Calculated properties

- TiRuO<sub>4</sub> in #65: DFT-PBE electronic density of states near the Fermi level (within about 0.2 eV) 0.553 states/eV per atom, spin polarization P close to the Fermi level -38.68 %, largest local spin magnetic moment μ<sub>spin</sub> 0.768 Bohr magnetons
- vanadyl molybdate in #107: DFT-r2SCAN electronic density of states near the Fermi level (within about 0.2 eV) 0.292 states/eV per atom
- A15 V<sub>3</sub>Au: DFT-PBE electronic density of states near the Fermi level (within about 0.2 eV) 1.756 states/eV per atom
- BiSbO<sub>2</sub>Te<sub>2</sub> in #65, pressurized to 3 GPa: DFT-r2SCAN electronic density of states near the Fermi level (within about 0.2 eV) 0.310 states/eV per atom
- WTaN<sub>2</sub> in #156: SCAN electronic density of states near the Fermi level (within about 0.2 eV) 0.719 states/eV per atom, average electron speed at the Fermi level 2.887 10⁵ m/s
- HfVSi4 in Amm2: DFT-PBEsol electronic density of states near the Fermi level (within about 0.2 eV) 0.607 states/eV per atom
- copper gallium oxide in #107, pressurized to 8 GPa: r²SCAN+D3(BJ) (remark: doubtful: the average over energy may be far from the value at the Fermi level itself, and can even change the other way) electronic density of states near the Fermi level (within about 0.2 eV) 0.318 states/eV per atom
- beta-brass (CuZn), ε<sub>biax</sub> = -1.2% in the (110) plane: revTPSS electronic density of states near the Fermi level (within about 0.2 eV) 0.243 states/eV per atom, average electron speed at the Fermi level 12.96 10⁵ m/s
- CoFe in R-3m, started as CuPt type: DFT-PBEsol electronic density of states near the Fermi level (within about 0.2 eV) 1.143 states/eV per atom, average electron speed at the Fermi level 2.831 10⁵ m/s, spin polarization P close to the Fermi level -59.49 %, largest local spin magnetic moment μ<sub>spin</sub> 2.500 Bohr magnetons [measured: CoFe (CuZn type, Pm-3m): ordered moment = 3 μB (for Fe, ordered state)]
- YRu<sub>3</sub>SnSi in #187, ε<sub>biax</sub> = +3.6% in the (0001) plane: DFT-r2SCAN (remark: doubtful) electronic density of states near the Fermi level (within about 0.2 eV) 0.701 states/eV per atom
- GeSc<sub>2</sub>S<sub>2</sub>Te<sub>2</sub> in #160: rev-vdW-DF2 electronic density of states near the Fermi level (within about 0.2 eV) 0.855 states/eV per atom
- Ru<sub>2</sub>CuNi in #47, ε<sub>biax</sub> = +3% in the (001) plane: LDA (VWN) electronic density of states near the Fermi level (within about 0.2 eV) 1.094 states/eV per atom, average electron speed at the Fermi level 3.459 10⁵ m/s
- CsCl-type ruthenium monosilicide in #221: DFT-PBEsol electronic density of states near the Fermi level (within about 0.2 eV) 0.116 states/eV per atom, arithmetic mean of the Voigt and Reuss shear moduli 120.6 GPa, Hill Young's modulus E<sub>H</sub> 316.2 GPa, energy relative to the P213 phase -13.73 meV atom⁻¹, Poisson's ratio (Hill) 0.311, polycrystalline longitudinal sound velocity 7.110 km s⁻¹
- Cu2AuCl3 in P-3m1: DFT-PBE (remark: doubtful) electronic density of states near the Fermi level (within about 0.2 eV) 0.195 states/eV per atom
- layered LiTiO2 in R-3m, on the lattice of LiMoO2: DFT-r2SCAN electronic density of states near the Fermi level (within about 0.2 eV) 0.303 states/eV per atom, average electron speed at the Fermi level 4.812 10⁵ m/s
- MoPt2-type VNi<sub>2</sub>, uniaxial ε_[010] = -3%, ε<sub>⊥</sub> = 0: DFT-PBEsol electronic density of states near the Fermi level (within about 0.2 eV) 0.818 states/eV per atom, average electron speed at the Fermi level 3.506 10⁵ m/s, strain-induced change in total energy 11.01 meV atom⁻¹, uniaxial normal stress (compression negative) -10.41 GPa
- nickel monosilicide in #216: DFT-PBEsol electronic density of states near the Fermi level (within about 0.2 eV) 0.473 states/eV per atom, average electron speed at the Fermi level 8.577 10⁵ m/s, energy relative to the P213 phase 758.0 meV atom⁻¹
- FeCo<sub>3</sub>Ni<sub>3</sub>Ge in #99: DFT-PBE electronic density of states near the Fermi level (within about 0.2 eV) 0.894 states/eV per atom, spin polarization P close to the Fermi level -42.22 %, largest local spin magnetic moment μ<sub>spin</sub> 2.633 Bohr magnetons
- hcp tungsten: DFT-PBE electronic density of states near the Fermi level (within about 0.2 eV) 1.000 states/eV per atom, average electron speed at the Fermi level 5.101 10⁵ m/s
- SiIn in #119: DFT-PBEsol electronic density of states near the Fermi level (within about 0.2 eV) 0.471 states/eV per atom, average electron speed at the Fermi level 10.45 10⁵ m/s
- Ti7V in P-6m2, +1% biaxial strain in the (0001) plane: DFT-PBEsol electronic density of states near the Fermi level (within about 0.2 eV) 1.365 states/eV per atom, strain-induced change in total energy 1.090 meV atom⁻¹, mean in-plane normal stress in the tension-positive convention 1.575 GPa
- ordered W<sub>0.25</sub>Mo<sub>0.75</sub>N in #164, -1.5% uniaxial strain parallel to [0001]: DFT-PBE electronic density of states near the Fermi level (within about 0.2 eV) 0.372 states/eV per atom
- beta-strontium disilicide: DFT-PBE electronic density of states near the Fermi level (within about 0.2 eV) 0.308 states/eV per atom
- Ti<sub>3</sub>C<sub>2</sub> in #160: optB86b-vdW electronic density of states near the Fermi level (within about 0.2 eV) 0.463 states/eV per atom